First-principles data

| formula | space group | system | functional | lowest optical phonon at the zone centre (negative if imaginary) [cm⁻¹] |
|---|---|---|---|---|
| BiCuSeO | P4/nmm | at 5 GPa | DFT (r2SCAN) | 46.57 |